[ωB97M-V/C-PCM//B3LYP-D4] the aqueous cleavage of the Si-Si bond of SiH3-SiH3 (a cluster model of silicon) by two HF, 3 further explicit waters, etchant at 1 mol/L, its parts already together, direct path with no adduct (remark: this method missed its lab check): Gibbs free energy of the reactant complex relative to the separated reactants at 25 °C = 33.8 kJ mol⁻¹, Gibbs free energy of the transition state (Si–F formation, Si–Si cleavage and 5 H transfers) relative to the separated reactants at 25 °C = 129.9 kJ mol⁻¹, relative free energy of the product complex (PC) at 25 °C, with the sum of the isolated reactants set to zero = -58.4 kJ mol⁻¹
[transition-state theory on rev-vdW-DF2//r²SCAN+rVV10] methylated a-SiO2 representing SiOCH, with surface densities of 2.8 nm⁻² for Si-CH3 and 1.4 nm⁻² for OH, reaction O-H* + HfCp(NMe2)3 → O-Hf(C5H5)(NMe2)2* + HNMe2 (HfCp(NMe2)3 = (cyclopentadienyl)tris(dimethylamido)hafnium), 1.45 nm² supercell, gas pressure 10 Pa (remark: this method missed its lab check on sticking probabilities; one patch of a glass that a learned potential made; the slab may have a lower form): common logarithm of the net per-site reaction rate in s⁻¹ at 150 °C, competition from other reactions ignored = 4.1, common logarithm of the net per-site reaction rate in s⁻¹ at 250 °C, competition from other reactions ignored = 3.9, common logarithm of the net per-site reaction rate in s⁻¹ at 350 °C, competition from other reactions ignored = 3.0, common logarithm of the net per-site reaction rate in s⁻¹ at 450 °C, competition from other reactions ignored = 2.2
[rev-vdW-DF2] Ni(111) with adsorbed Ni(C2H5)Cl: shortest Ni(adsorbate)–Ni(surface) bond length = 2.30 Å, nearest-neighbour C_ads–Ni_surf distance = 2.20 Å, nearest-neighbour Cl_ads–Ni_surf distance = 2.27 Å, internal Ni-C bond length of the adsorbate = 1.93 Å, length of the longest C-H bond within the adsorbed species = 1.13 Å, C–C bond length in the adsorbate = 1.53 Å
[PBE0-D3(BJ)//ωB97X-D3(BJ)] the gas-phase dissociative electron attachment e⁻ + SiFClI → SiFI⁻ + Cl (remark: not checked against measurements): thermodynamic threshold (T = 0 K) = 1.72 eV
[ωB97X-D3(BJ)] gas-phase reaction HfCpCl3 + Si(OSiH3)3 → HfCpCl2 + SiCl(OSiH3)3, second reactant: a molecular model of an E′ centre, which is a threefold Si with an unpaired electron; surface modeled: silica: Hirshfeld charge q(Hf) in the first product = 0.46 e, length of the new silicon–chlorine bond in the second reaction product = 2.06 Å, MBO of the newly formed Si–Cl bond in product 2 = 1.12, net charge on the second product's reaction-site silicon from Hirshfeld population analysis = 0.57 e
[HSE06 on r²SCAN geometries] amorphous In-Ga oxide (In:Ga = 1:2), Ga atom (neighbours O at 1.85, 1.86 and 1.89 Å; nearest metal Ga at 2.99 Å; 1.91 Å from the defect) with the most spin in its sphere at an O vacancy (charge +1; the missing O was bonded to 3 Ga; nearest metals Ga at 1.9 Å, Ga at 2.0 Å, Ga at 2.5 Å, In at 3.2 Å and Ga at 3.3 Å) (remark: a learned potential made the glass; it may ionize in a larger cell; this form is never the stable one in HSE06): l = 0 component of the spin population in the atom's PAW augmentation sphere = 0.145 electrons, p spin population ρp inside the atom's PAW sphere = 0.111 electrons, local d spin magnetization in the PAW sphere = 0.005 electrons
[a collision-limit estimate on ωB97M(2)//PBE0-D3(BJ)] gas-phase reaction Ir(CO)3(NO) → Ir(CO)2(NO) + CO (remark: not checked against measurements): upper-limit estimate of log10(k∞ / s⁻¹) at T = 200 °C = 3.8, upper-limit estimate of log10(k∞ / s⁻¹) at T = 300 °C = 6.4, upper-limit estimate of log10(k∞ / s⁻¹) at T = 400 °C = 8.1
[B3LYP-D4/C-PCM] fourth transition state in the aqueous cleavage of the Ge-O bond of GeCl3-OGeH3 (a cluster model of GeO2) by acid hydrolysis with H3O⁺, 3 further explicit waters, etchant at 1 mol/L, associative path; at this point: Ge-O breaks: d(Ge–O) for the bond to the leaving group = 2.534 Å, imaginary frequency magnitude = 95 cm^-1
[HSE06 hybrid DFT] diamond cubic Si (space group Fd-3m), interstitial Nb, net spin 3 μB at charge +2 and 2 μB at charge +1 (remark: such energies were too low in their lab check): photon energy of vertical emission on electron capture at charge +2, if radiative = 0.84 eV, vertical absorption energy for exciting an electron from the defect at charge +1 to the conduction band = 1.00 eV, vertical emission energy for radiative hole capture at charge state +1 = 0.14 eV, vertical photoionization energy for hole emission from charge state +2 = 0.30 eV
[transition-state theory on rev-vdW-DF2//r²SCAN+rVV10] Mo(110) (clean surface), reaction SiH2(NEt2)2 → SiH(NEt2)2* + H* (SiH2(NEt2)2 = bis(diethylamino)silane) at a full inhibitor layer of butanethiol (bound by BuSH → C4H9S* + ½ H2; 5.9 per nm²), less one molecule per cell,, 1.54 nm² supercell, gas pressure 10 Pa (remark: not checked against measurements; from a constrained structure, not a true saddle; with estimated vibrations): log10(k/s⁻¹) from the adsorbed state at 250 °C = -37.9
[r²SCAN+rVV10] Si(nPr)Cl3 adsorbed on TiN(111), with a full layer of O in the places of the next N, not dissociated, surface concentration 1.08E14 cm-2 (remark: an idealized termination): surface distortion energy = 0.00 eV, adsorbate distortion energy = 0.01 eV, ΔE_int of the deformed adsorbate and slab = -0.58 eV, nonlocal correlation contribution to the adsorption energy (dispersion) = -0.48 eV
[PBEsol on r²SCAN+rVV10 geometries] Y_Hf–V_O pair at the 180° domain wall lying in the (010) plane of the polar o-phase (Pca2₁) of Hf0.5Zr0.5O2, DW with tetragonal motif retained and polar layers lined up, [001] layered cation order, net defect charge +1 e, frac. coords (0, 0, 0) and (0.25, -0.25, 0.25) in the nonpolar parent, O site (CN 3), 53 Å² of DW per defect (remark: not checked against measurements; uncorrected for its images' field, which can attract the wall): defect energy offset between the two domains, magnitude = 0.077 eV